1. Si0.5Ge0.5(100)-(2×1), with one H on each dimer atom, then modified (H replaced by F: 4.9 per nm²), recoil ejection of SiF3 from the surface, recoil: 4.057 eV to whole SiF₃, direction: outward normal, surface attachment: 1 Si-Ge bond, depth of group's Si below highest atom: 0.89 Å, cell: 1.22 nm², temperature: 0 K, one trajectory: r²SCAN molecular dynamics ΔE_pot at 17.8 fs 0.60 eV, ΔE_pot at 37.3 fs 1.42 eV, ΔE_pot at 59.8 fs 2.12 eV, ΔE_pot at 91.3 fs 2.82 eV, ΔE_pot at 133.3 fs 3.32 eV
2. aqueous Si–Ge oxidation reaction between H₂O₂ and the SiH(SiH₃)₂–GeH₃ molecular cluster model of SiGe, with 3 extra water molecules treated explicitly, 1 mol L⁻¹ etchant, oxidation via a multistep mechanism: ωB97M-V/C-PCM//B3LYP-D4 (remark: this method missed its lab check; the change with temperature is unreliable; ωB97M-V's barriers for Ge and SiGe are far above those from measured etch rates) common logarithm of the transition-state theory (TST) rate per bond per second in 1 molar etchant at 80 °C -10.2
3. O₂ molecule at an interstitial site in amorphous InGaZnO with an In:Ga:Zn ratio of 1:3:6, mean over sites next to voids: DFT (r2SCAN) (remark: a learned potential made the glass; not checked against measurements, and a related check on crystals missed) charge-state transition level (0/2-) under the CBM 0.50 eV, charge-state transition level (0/1-) under the CBM 0.50 eV, charge-state transition level (1-/2-) under the CBM 0.49 eV
4. a 4-layer stack of WS2 in AbA BcB AbA BaB stacking, sites lettered from the bottom, anions in capitals: optB86b-vdW (remark: not checked against measurements) interlayer distance between the facing atomic planes of layers 1 and 2 from the bottom 3.066 angstrom, interlayer distance between the facing atomic planes of layers 2 and 3 from the bottom 3.064 angstrom, interlayer distance between the facing atomic planes of layers 3 and 4 from the bottom 3.074 angstrom
5. a free-standing (010) film of 6 cation layers cut from monoclinic (P21/c) Hf0.5Zr0.5O2, Hf and Zr in alternate planes, with 1 HF taken up on each face per 27 Å² cell: r²SCAN on r²SCAN+rVV10 geometries (remark: not checked against measurements) surface energy (mean of both faces, relative to the crystal and free HF at 0 K) 0.3 J m-2, ΔE vs. bulk m-phase (P21/c) and free HF at 0 K 84.7 meV per cation, E_ads per HF on the clean slab (negative if exothermic) -1.920 eV
6. LiLaSn2 (Cmcm), r2SCAN structure, axes c < a < b: r²SCAN with spin–orbit coupling Fermi velocity averaged over the Fermi surface 6.58 ×10⁵ m/s
7. Zr(NMe2)4 adsorbed on fluorinated monoclinic HfO2(-111), with 18.3 F per nm², coverage 0.76 per nm², intact: r²SCAN+rVV10 (remark: not checked against measurements; the surface is metastable, as it has a lower form; a bond of the surface opens) adsorption energy E_ads (negative = exothermic) -2.81 eV
8. Si-doped InGaZnO₄ (R3m, 25% of In sites substituted, 3.1×10²¹ cm⁻³), Ga and Zn ordered into separate layers, periodic impurities in the neutral charge state, lattice vectors from r2SCAN before doping, SOC off: HSE06 on r²SCAN geometries (remark: this method missed its lab check) height of the Fermi level above the valence band top 4.461 eV, blue shift of the absorption edge 1.471 eV, optical m* for n-type carriers 0.663 m_e, ω_p (unscreened) 2.53 eV
9. BN (boron nitride) (F4̄3m), point defect In_B, charge state 0, 1×10²⁰ defects per cm³: r²SCAN + T-matrix and Boltzmann transport (remark: this method missed its lab check) average phonon-defect scattering rate at 3 THz 3.8 ns⁻¹, average phonon-defect scattering rate at 4 THz 33 ns⁻¹, average phonon-defect scattering rate at 6 THz 500 ns⁻¹, average phonon-defect scattering rate at 8 THz 82 ns⁻¹, average phonon-defect scattering rate at 12 THz 73 ns⁻¹, average phonon-defect scattering rate at 16 THz 110 ns⁻¹
10. bare (111)-oriented iridium surface, C atom (in C8H13Pt; bonded to 3 H and C) of the adsorbed product of the step Pt(MeCp)Me3 → Pt(MeCp)Me2* + Me*, 0.98 nm⁻² coverage: RPBE ΔSCF on r²SCAN+rVV10 geometries (remark: not checked against measurements; the product may have lower forms) core-level C 1s binding-energy shift (relative to C bonded to 3 H and C in gaseous Pt(MeCp)Me3, after adding the adsorbate-free surface's work function) -0.99 eV
11. an isolated pair of neutral Zn and Ga atoms, lowest electronic state found, head-on collision, by centre-of-mass energy: scalar-relativistic MP2 (remark: not checked against measurements) distance of closest approach at 1 eV 1.982 angstrom, distance of closest approach at 3 eV 1.782 angstrom, distance of closest approach at 10 eV 1.516 angstrom, distance of closest approach at 30 eV 1.256 angstrom, distance of closest approach at 100 eV 1.002 angstrom, distance of closest approach at 300 eV 0.788 angstrom
12. formation of the loosely bound complex InF₂(C₂H₄)⁻ and a free F atom by DEA to InF₃(C₂H₄) in the gas phase: r²SCAN-D4//ωB97X-D3(BJ) (remark: not checked against measurements) thermochemical threshold at 0 K 1.77 eV
13. the aqueous cleavage of the Si-N bond of Si(NH2)3-N(CH3)SiH3 (a cluster model of SiCN) by acid hydrolysis with H3O⁺, 3 further explicit waters, etchant at 1 mol/L, associative path: ωB97M-V/SMD//B3LYP-D4 (remark: this method missed its lab check; probably overstates the barrier, as another protonated group would leave first; ωB97M-V's Si-N barriers are far below those from measured etch rates) Gibbs energy of activation at 25 °C taken as the largest increase from the reactants or any preceding minimum 69.6 kJ mol⁻¹, common logarithm of the transition-state theory (TST) rate per bond per second in 1 molar etchant at 25 °C 0.6
14. C14 Laves phase Au₂K, structure optimized with r2SCAN: r²SCAN with spin–orbit coupling Fermi velocity averaged over the Fermi surface 9.19 ×10⁵ m/s
15. an interstitial O2 molecule in amorphous In-Zn oxide (In:Zn = 1:5), at a site beside a void where it rests at charge 0 as a triplet O2 molecule, with O bonded to In at 2.62 Å, and O bonded to Zn at 2.44 Å, Fermi level at the conduction band minimum, against O2 gas: HISS (remark: a learned potential made the glass; not checked against measurements, and a related check on crystals missed; without dispersion; one site in one model; includes a lasting rearrangement of the glass) defect formation energy, q = -1 -1.06 eV, defect formation energy, q = -2 -2.04 eV
16. reaction Ru(Me-amd)2* + O* → Ru(Me-amd)* + CH3NC(CH3)(O)NCH3* on Ru(0001), Me-amd: N,N'-dimethylacetamidinate: RPBE//rev-vdW-DF2 (remark: this method puts whole depositions too far uphill) energy change of the surface reaction, each species adsorbed on its own 0.88 eV
17. gaseous AlCpCl2: ωB97X-D3(BJ) total dipole moment 4.17 D
18. YAG (yttrium aluminum garnet) (Ia3̄d), point defect W_Al, substitutional site 16a, coordination number 6 with O ligands, mean bond length at the site 1.92 Å: DFT (r2SCAN) Q_Bader(W), q = +3 3.23 e, Q_Bader(W), q = +2 2.87 e, Q_Bader(W), q = +1 2.44 e, Q_Bader(W), q = 0 1.96 e, Q_Bader(W), q = -1 1.70 e
19. Al3Ta (I4/mmm), Ta on Al's site, the 2b Al site, D022 structure: r²SCAN + dilute-defect thermodynamics (remark: not checked against measurements) low-T effective defect formation energy, E_f^eff, for the on-stoichiometry crystal 1.41 eV
20. NbCl₅ bound to hydroxylated monoclinic ZrO₂(1̄11), areal density of bridging OH 4.5/nm², adsorbed as the whole molecule, 0.75 per square nanometre: ωB97M-V//r²SCAN+rVV10 (remark: not checked against measurements; a bond of the surface opens) adsorption energy E_ads (negative = exothermic) -3.17 eV
21. OsSi (osmium monosilicide) (Pm3̄m), point defect O_Si: DFT (r2SCAN) ΔV_rel, 216-site supercell -0.9 Å³, distance from the point-defect atom to the closest osmium atom 2.02 angstrom, off-centre displacement of the O defect atom from its site 0.54 angstrom, Bader net charge of the oxygen atom forming the defect -0.90 e
22. gaseous MoCl3(NCMe), name: (acetonitrile)trichloromolybdenum: r²SCAN-D4//ωB97X-D3(BJ) electronic energy of the S = 1/2 state relative to the S = 3/2 state 0.27 eV
23. Si(100)-(2×1) with the dangling bond of each dimer atom saturated by H, band of the bend of SiH bonded to three Si (4 modes per cell) at the reacting site after the step Si-H* + Hf(NEtMe)4 → Si-Hf(NEtMe)3* + HNEtMe, lateral cell size 1.2 nm²: rev-vdW-DF2 (remark: not checked against measurements; the product may have lower forms) IR intensity per cell with the field normal to the surface 0.4 km/mol
24. tetragonal (P42/nmc) ZrO₂:Ga with Ga at a cation-site fraction of 6.25% and compensating V_O at an O-site fraction of 1.56%, epitaxially strained to the (111) plane of the polar phase at +2% biaxial strain, in its own lowest-energy orientation, single Zr₃₀Ga₂O₆₃ SQS: DFT-PBEsol (remark: the same calculation in r2SCAN+rVV10 missed its lab check; the tetragonal cell is distorted, and is tetragonal only on average; linear only in small fields) average low-frequency dielectric constant at constant strain 50.6, out-of-plane static permittivity at fixed strain, fourfold axis about 55° from the film normal 36.0, lowest principal static dielectric constant at constant strain 20.6, intermediate principal static κ at fixed strain 48.9, largest principal static dielectric constant at fixed strain 82.3
25. Pca2₁ HfO₂ with an uncompensated oxygen-vacancy concentration of 1.56% of the O sublattice, (001) film at -2% biaxial strain, Hf32O63 cell, uniform polarization reversal through the tetragonal structure: DFT (r2SCAN) (remark: not checked against measurements) polarization switching barrier 85.2 meV per formula unit, energy offset of the reversed-polarization state from the starting state, without dopant migration 0.0 meV per formula unit, spontaneous polarization P_s (half the switched charge along c) 59.0 μC/cm²
26. Co (0001), bare, bis(ethylcyclopentadienyl)ruthenium adsorbed on a full inhibitor layer of (dimethylamino)trimethylsilane (bound by SiMe3(NMe2) → SiC5H14N* + ½ H2; 2.0 per nm²), less one molecule per cell,, at a gas pressure of 10 Pa, in a 1.47 nm² simulation cell: transition-state theory on rev-vdW-DF2//r²SCAN+rVV10 (remark: not checked against measurements; with estimated vibrations) log10 of the equilibrium fractional coverage by the intact molecule at 250 °C, ignoring reactions -4.3
27. bare GaN(10-10), Mo atom (in ClMoO2; bonded to 2 O and Cl, and to 2 N and Ga of the surface) of the adsorbed product of the step MoO2Cl2 → MoO2Cl* + Cl*, coverage 1.01 per nm²: PBEsol ΔSCF on r²SCAN+rVV10 geometries (remark: its lab check passed, but had no case like this; its calibration, in a metal, may not carry over; the product may have lower forms; less sure, as electrons probably drifted into a level that the hole pulls down; functionals disagree widely; less sure for a transition metal in a compound) E_B(Mo 3d5/2) (adsorbate-free surface E_vac = 0, calibrated to one experimental line) 236.23 eV
28. α-quartz silicon dioxide (P3₂21), nearest-neighbor Hᵢ–Al_Si pair, charge -1, spin 1/2, about C1 symmetry, nucleus: O with 2 Si at 1.60 to 1.63 Å, 2.41 Å from the atom with the most spin: r²SCAN on HSE06 geometries (remark: this charge is never the stable one) eQV_zz/h at the ¹⁷O nucleus -5.22 MHz, Voronoi spin population of the atom 0.023 electrons
29. W(CO)₆ adsorbed on the bare (110) facet of W, adsorbed as the whole molecule, 0.88 per square nanometre: r²SCAN+rVV10 (remark: partly dissociated, with a bond stretched by over 18%; at best metastable, as a reacted form is lower in r2SCAN+rVV10) shortest bond length between adsorbate W and surface W 2.71 angstrom, closest bonding distance of adsorbate C to surface W 2.02 angstrom, closest bonding distance of adsorbate O to surface W 2.10 angstrom, largest change in d(W–C) from the free to the adsorbed molecule 0.539 angstrom, largest change in d(C–O) from the free to the adsorbed molecule 0.240 angstrom
30. NiSi (Pnma), Au migration by the vacancy mechanism, on Si's site, paired with a vacancy of Si, axes b < a < c: DFT (r2SCAN) (remark: this method missed its lab check) activation energy of diffusion at a fixed vacancy concentration 1.40 eV
31. the gas-phase reaction Al(OtBu)3 + H2S → Al(OtBu)2(SH) + tBuOH: PBE0-D3(BJ) imaginary frequency of the transition state (absolute value) 664 cm-1, S···H separation in the TS structure for the bond undergoing scission 1.509 angstrom, Al···O separation in the TS structure for the bond undergoing scission 1.780 angstrom, interatomic distance between oxygen and hydrogen in the transition state, for the bond that forms 1.415 angstrom, interatomic distance between aluminum and sulfur in the transition state, for the bond that forms 2.450 angstrom
32. isolated neutral Ge–I atom pair, lowest potential curve found, separated-atom asymptote set to zero: scalar-relativistic PBE0 (remark: not checked against measurements) V(r = 0.7 Å) 819.1 eV, V(r = 0.8 Å) 498.8 eV, V(r = 0.9 Å) 305.4 eV, V(r = 1 Å) 191.6 eV, V(r = 1.1 Å) 123.9 eV, V(r = 1.2 Å) 81.89 eV